At the RPBE//rev-vdW-DF2 level, SiBrI on Si-terminated TaSi2(10-12) (remark: the same calculation in rev-vdW-DF2 missed its lab check; some starts fell apart, so it may be short-lived) shows a formation energy (against HBr(g), SiH4(g), HI(g) and H2(g)) of -1.38 eV.
At the optB88-vdW//rev-vdW-DF2 level, Co(CH3N(CH2)CH2CH2N(CH3)CH3)Cl2 on the Si termination of CoSi2(111) (remark: the same calculation in rev-vdW-DF2 missed its lab check) shows a formation energy (against Co(s), CH4(g), NH3(g), HCl(g) and H2(g)) of 2.99 eV.
According to RPBE//rev-vdW-DF2, Mo(cyclo[CCHCHCHCHCH])(C6H6) adsorbed on Si-terminated Mo5Si3(110) (remark: the same calculation in rev-vdW-DF2 missed its lab check) has a formation energy (against Mo(s), CH4(g) and H2(g)) of 15.00 eV.
According to HISS, F on O's site in amorphous In-Ga oxide (In:Ga = 1:1) (at an O site originally bonded to Ga at 1.83 Å, In at 2.11 Å, In at 2.16 Å, Fermi level at the conduction band minimum, against ½F2 and ½O2) (remark: a learned potential made the glass; not checked against measurements; one site in one model) has a formation energy (charge +1) of -0.10 eV.
According to RPBE//rev-vdW-DF2, NH2NH on EtCp-precovered Ru(0001) (1.9 EtCp/nm²) (1.59 nm² cell) (remark: the same calculation in rev-vdW-DF2 missed its lab check on clean surfaces) has a formation energy (against NH3(g) and H2(g)) of 1.62 eV.
At the HISS level, Cl_O in amorphous In-Ga-Zn-O (In:Ga:Zn = 1:1:2) (mean over sites, Fermi level at the conduction band minimum, against ½Cl2 and ½O2) (remark: a learned potential made the glass; not checked against measurements) shows a formation energy (charge +1) of 2.12 eV.
At the DD-PBE0 level, Cl_O in low-density a-InGaZnO4 (5.24 g/cm³) (at an O site originally bonded to Ga at 1.86 Å, Ga at 1.90 Å, Zn at 2.03 Å, Zn at 2.27 Å, Fermi level at the conduction band minimum, against ½Cl2 and ½O2) (remark: a learned potential made the glass; not checked against measurements; one site in one model; the ion has left its site, so it's more like an interstitial near a neutral vacancy; a lower form of another sort isn't counted) shows a formation energy (charge -1) of 2.07 eV.
At the r2SCAN+rVV10//rev-vdW-DF2 level, COOH* on N/Ti-terminated TiN(100) (remark: the same calculation in rev-vdW-DF2 missed its lab check) shows a formation energy (against H2O(g), CH4(g) and H2(g)) of 1.43 eV.
At the HSE06 (relaxed in HSE06) level, self-trapped holes (a peroxide at charge +2) in amorphous In-Ga-Zn oxide (In:Ga:Zn = 4:1:1) (on atoms within a few Å of an O site at the top of the valence band, originally bonded to Zn at 1.98 Å, In at 2.05 Å, In at 2.13 Å, Fermi level at the conduction band minimum, against the perfect film) (remark: a learned potential made the glass; not checked against measurements, and a related check on crystals missed; one site in one model) shows a formation energy (charge +2) of 2.46 eV and a formation energy (charge +1) of 1.69 eV.
According to optB88-vdW//rev-vdW-DF2, CH3C(CH3)NH2(ads) on Rh(111) (remark: the same calculation in rev-vdW-DF2 missed its lab check) has a formation energy (against CH4(g), NH3(g) and H2(g)) of 1.03 eV.
According to HISS, F_O in amorphous In-Ga oxide (In:Ga = 3:1) (at an O site originally bonded to Ga at 1.82 Å, In at 2.23 Å, In at 2.24 Å, Fermi level at the conduction band minimum, against ½F2 and ½O2) (remark: a learned potential made the glass; not checked against measurements; one site in one model) has a formation energy (charge +1) of -0.80 eV and a formation energy (charge -1) of 1.56 eV.
At the r2SCAN+rVV10//rev-vdW-DF2 level, ZnCl(ads) on Co(0001) (remark: the same calculation in rev-vdW-DF2 missed its lab check) shows a formation energy (against Zn(s), HCl(g) and H2(g)) of -1.52 eV.
According to HISS, O vacancy in the vicinity of the a-Al2O3/a-ZrO2 interface (2.0 Å into the amorphous Al2O3 from interface 2, at a site bonded to 3 Al + 1 Zr, Fermi level at the VBM of amorphous ZrO2, against O2 molecules) (remark: one site in one model; includes a wider rearrangement of the stack; not converged with the cell's size; a lower structure may be missing; not checked against measurements) has a formation energy (charge +2) of -2.62 eV.
According to DFT-r2SCAN, a N2 molecule at an interstitial site in amorphous InGaZnO with an In:Ga:Zn ratio of 3:1:2 (mean over sites beside voids, Fermi level at the conduction band minimum, against N2 gas) (remark: a learned potential made the glass; not checked against measurements; without dispersion) has a formation energy (charge 0) of 1.04 eV.
According to optB88-vdW//rev-vdW-DF2, atomic Si adsorbed on Al/Rh-terminated RhAl(110) (remark: the same calculation in rev-vdW-DF2 missed its lab check) has a formation energy (against SiH4(g) and H2(g)) of -0.34 eV.
At the r2SCAN+rVV10//rev-vdW-DF2 level, adsorbed CHCHCHCHCH on the Si-terminated (011) facet of PtSi (axes chosen so that b < a < c) (remark: the same calculation in rev-vdW-DF2 missed its lab check) shows a formation energy (against CH4(g) and H2(g)) of 5.51 eV.